formula, system, theory, remark, result
"methylated amorphous SiO2 as a model for SiOCH, with 2.8 Si–CH3 nm⁻² and 1.4 OH nm⁻²", "reaction O-H* + MoOCl4 → O-MoCl4(OH)*, 1.45 nm² cell", ωB97M-V//r2SCAN+rVV10, r2SCAN+rVV10 missed its lab check on barriers; one patch of a glass that a learned potential made; the slab may have a lower form, "E_TS − E_IS, with the adsorbed state as initial state (IS) 1.81 eV; TS energy relative to separated reactants 0.96 eV"
"Si0.5Ge0.5(100)-(2×1), with one F on each dimer atom", "etch step (*Ge)(*GeF)(*Si)SiF + HF(g) → (*Ge)(*Si)SiF2 + *GeHF (HF breaking the Si-Ge dimer bond), at a site where one Si atom starts bonded to F at 1.59, Si at 2.36, Ge at 2.39, Ge at 2.47 Å, 1.22 nm² cell", rev-vdW-DF2//r2SCAN+rVV10, r2SCAN+rVV10 missed its lab check on barriers; one random arrangement of the alloy, forward activation barrier starting from the adsorbed reactant 1.20 eV; TS energy relative to separated reactants 0.81 eV; backward reaction barrier 2.34 eV
clean Si(001)-2×1, "reaction NH3(g) → NH2* + H* (dissociative adsorption) at the two atoms of one dimer (bare Si and bare Si), 2.36 nm² cell", r2SCAN+rVV10, this method missed its lab check on barriers, "surface reaction barrier from the adsorbed reactant, E_act 1.00 eV; transition state energy with respect to the isolated reactants -0.66 eV; backward reaction barrier 1.71 eV"
β-Si3N4(0001) with 6.0 × 10¹⁴ NH2/cm² and 6.0 × 10¹⁴ NH/cm², "etch step (*N)2SiF2 + HF(g) + iPrOH(g) → (*N)SiF3 + *NH + CH3(CH(CH3)(OH))(g) (HF breaking the Si-N back bond, with iPrOH as the proton's relay; once the site has reacted with 1 HF; the site also has a dative bond to *NH2), 1.50 nm² cell", HSE06-D3(BJ)//r2SCAN+rVV10, "r2SCAN+rVV10 missed its lab check on barriers; a lower adsorbed state, with the proton already passed, may exist; a lower path may exist", E(TS) − E(adsorbed reactants) 1.40 eV